With r2SCAN, with faces that a learned potential relaxed and DFT didn't, we obtain for Gd2GaTaO7 (#74) (face: (0 0 1)) an E_f (5 nm NP, from slabs relaxed by MLIP, not DFT) of -3.074 eV atom⁻¹.
With r2SCANh, with faces that a learned potential relaxed and DFT didn't, we obtain for GeTa2O6 (#15) an E_f (5 nm NP, from slabs relaxed by MLIP, not DFT) of -2.596 eV atom⁻¹.
Calculations on PdAuSi (#189) (face: (0 0 1)) with r2SCAN+rVV10, with faces that a learned potential relaxed and DFT didn't yield an E_f (5 nm NP, from slabs relaxed by MLIP, not DFT) of -0.115 eV atom⁻¹.
Calculations on AlTiO3F (#84) with r2SCAN, with faces that a learned potential relaxed and DFT didn't yield an E_f (5 nm NP, from slabs relaxed by MLIP, not DFT) of -3.323 eV atom⁻¹.
Calculations on beta-Nb2N (P-31m) with PBEsol, with faces that a learned potential relaxed and DFT didn't yield an E_f (5 nm NP, from slabs relaxed by MLIP, not DFT) of -0.754 eV atom⁻¹.
With r2SCAN, with faces that a learned potential relaxed and DFT didn't, we obtain for ordered ZrSe0.5S0.5 (#86) an E_f (5 nm NP, from slabs relaxed by MLIP, not DFT) of -1.178 eV atom⁻¹.
With r2SCAN+rVV10, with faces that a learned potential relaxed and DFT didn't, we obtain for Nb3Se8Br4 (#10) an E_f (5 nm NP, from slabs relaxed by MLIP, not DFT) of -0.744 eV atom⁻¹.
With r2SCAN, with faces that a learned potential relaxed and DFT didn't, we obtain for ordered Sr0.5Ca0.5YCoRuSi2 (#17) an E_f (5 nm NP, from slabs relaxed by MLIP, not DFT) of -0.468 eV atom⁻¹.
With PBEsol, with faces that a learned potential relaxed and DFT didn't, we obtain for NaPd3P6 (#15) an E_f (5 nm NP, from slabs relaxed by MLIP, not DFT) of -0.324 eV atom⁻¹.
With r2SCAN, with faces that a learned potential relaxed and DFT didn't, we obtain for scheelite ZrGeO4 an E_f (5 nm NP, from slabs relaxed by MLIP, not DFT) of -2.662 eV atom⁻¹.
With r2SCAN, with faces that a learned potential relaxed and DFT didn't, we obtain for ZrAsP (#129) an E_f (5 nm NP, from slabs relaxed by MLIP, not DFT) of -0.805 eV atom⁻¹.
With r2SCAN, with faces that a learned potential relaxed and DFT didn't, we obtain for Ti2WRe (#225) (face: (1 0 0)) an E_f (5 nm NP, from slabs relaxed by MLIP, not DFT) of 0.219 eV atom⁻¹.
With r2SCAN, with faces that a learned potential relaxed and DFT didn't, we obtain for Li2PdCu (#225) (face: (1 0 0)) an E_f (5 nm NP, from slabs relaxed by MLIP, not DFT) of -0.087 eV atom⁻¹.
Calculations on Zr6GeBiN2 (#59) with PBEsol, with faces that a learned potential relaxed and DFT didn't yield an E_f (5 nm NP, from slabs relaxed by MLIP, not DFT) of -0.925 eV atom⁻¹.
With r2SCAN+U+rVV10, with faces that a learned potential relaxed and DFT didn't, we obtain for BaMoO4 (#230) an E_f (5 nm NP, from slabs relaxed by MLIP, not DFT) of -2.442 eV atom⁻¹.
Calculations on Li4Ho5Ni4Ge6 (#127) (face: (0 0 1)) with r2SCAN, with faces that a learned potential relaxed and DFT didn't yield an E_f (5 nm NP, from slabs relaxed by MLIP, not DFT) of -0.419 eV atom⁻¹.
Calculations on NaMg3InTe5 (#198) with PBEsol, with faces that a learned potential relaxed and DFT didn't yield an E_f (5 nm NP, from slabs relaxed by MLIP, not DFT) of -0.586 eV atom⁻¹.
With r2SCAN, with faces that a learned potential relaxed and DFT didn't, we obtain for Fe3Ni6H8 (#12) an E_f (5 nm NP, from slabs relaxed by MLIP, not DFT) of 0.195 eV atom⁻¹.
Calculations on CsKMo3O10 (#62) with r2SCAN+U+rVV10, with faces that a learned potential relaxed and DFT didn't yield an E_f (5 nm NP, from slabs relaxed by MLIP, not DFT) of -2.014 eV atom⁻¹.
Calculations on geikielite (MgTiO3) (R-3) with r2SCAN, with faces that a learned potential relaxed and DFT didn't yield an E_f (5 nm NP, from slabs relaxed by MLIP, not DFT) of -3.127 eV atom⁻¹.
Calculations on CaFe4B4 (#86) with r2SCAN, with faces that a learned potential relaxed and DFT didn't yield an E_f (5 nm NP, from slabs relaxed by MLIP, not DFT) of -0.049 eV atom⁻¹.
With r2SCAN, with faces that a learned potential relaxed and DFT didn't, we obtain for Zr4N5 (#87) an E_f (5 nm NP, from slabs relaxed by MLIP, not DFT) of -1.614 eV atom⁻¹.
With r2SCAN, with faces that a learned potential relaxed and DFT didn't, we obtain for Bi4Ge3O12 (I-43d) an E_f (5 nm NP, from slabs relaxed by MLIP, not DFT) of -1.491 eV atom⁻¹.
Calculations on RbInAsTe (#63) with r2SCAN+rVV10, with faces that a learned potential relaxed and DFT didn't yield an E_f (5 nm NP, from slabs relaxed by MLIP, not DFT) of -0.519 eV atom⁻¹.
With r2SCAN+rVV10, with faces that a learned potential relaxed and DFT didn't, we obtain for KSrMg2Sn2 (#129) an E_f (5 nm NP, from slabs relaxed by MLIP, not DFT) of -0.372 eV atom⁻¹.
Calculations on 2H-BaNiO3 with r2SCAN+rVV10, with faces that a learned potential relaxed and DFT didn't yield an E_f (5 nm NP, from slabs relaxed by MLIP, not DFT) of -1.909 eV atom⁻¹.
Calculations on SrRu8O20 (P-421m) with r2SCAN, with faces that a learned potential relaxed and DFT didn't yield an E_f (5 nm NP, from slabs relaxed by MLIP, not DFT) of -1.089 eV atom⁻¹.
Calculations on KCa4Fe2TiSbO11 (P21) with r2SCAN, with faces that a learned potential relaxed and DFT didn't yield an E_f (5 nm NP, from slabs relaxed by MLIP, not DFT) of -2.514 eV atom⁻¹.
Calculations on La5Si2HI (I4/mcm) (face: (0 0 1)) with PBEsol, with faces that a learned potential relaxed and DFT didn't yield an E_f (5 nm NP, from slabs relaxed by MLIP, not DFT) of -0.525 eV atom⁻¹.
Calculations on GdScTeO6 (#150) with r2SCAN, with faces that a learned potential relaxed and DFT didn't yield an E_f (5 nm NP, from slabs relaxed by MLIP, not DFT) of -2.569 eV atom⁻¹.
With vdW-DF-cx, with faces that a learned potential relaxed and DFT didn't, we obtain for Bi4GeS7 (#11) an E_f (5 nm NP, from slabs relaxed by MLIP, not DFT) of -0.299 eV atom⁻¹.
Calculations on LaBi7S12 (P21/m) (face: (2 0 -1)) with r2SCAN+rVV10, with faces that a learned potential relaxed and DFT didn't yield an E_f (5 nm NP, from slabs relaxed by MLIP, not DFT) of -0.612 eV atom⁻¹.